Simulation summary

Compound & Symmetry & System & Theory & Volume [Å3/atom] \\
\hline
Na2NiZnO4 (sodium nickel zinc oxide) & No. 10 & uniaxially strained by +2.4% along [100] & r2SCAN+rVV10 & 10.1 \\